Simulation summary

We ran r²SCAN on Tl2Pt(IO3)6 (R-3) and found that its calculated least direct gap with spin-orbit coupling is 2.51 eV.
We ran r²SCAN on Ga2Zn2MgY (P-3m1, trigonal) and found that its energy of formation is -0.45 eV/atom.
When Ni2BaAs4 (Fddd, orthorhombic) is calculated with r²SCAN, the mean Bader charge (Ba) is 1.39 e, the mean Bader charge (Ni) is 0.00 e and the mean Bader charge (As) is -0.35 e.
We ran r²SCAN+rVV10 on SrZnSb2 (P4/nmm) and found that its states at the Fermi level per eV per atom of its element (Sr 4d) is 0.13, its states at the Fermi level per eV per atom of its element (Zn 3d) is 0.001, its states at the Fermi level per eV per atom of its element (Sb 5s) is 0.017 and its states at the Fermi level per eV per atom of its element (Sb 5p) is 0.15.
When NbCoIr2 (Cmcm) is calculated with r²SCAN, the volume is 14.1 Å³/atom.
We ran HSE on GaKH2 (Cmcm, orthorhombic) and found that its calculated band gap is 1.80 eV.
When Al2Au4Mg (P6_3/mmc, hexagonal) is calculated with r²SCAN, the calculated band gap with spin-orbit coupling is 0.00 eV.
When Ni11Y3Ge4 (P6_3/mmc, hexagonal) is calculated with r²SCAN, the plasma frequency is 1.93 eV, the rms Fermi velocity is 1.54 ×10⁵ m/s, the resistivity times mean free path is 22.7 ×10⁻¹⁶ Ω m², the lowest plasma frequency is 1.81 eV, the highest plasma frequency is 2.14 eV and the resistivity times mean free path along best axis is 20.6 ×10⁻¹⁶ Ω m².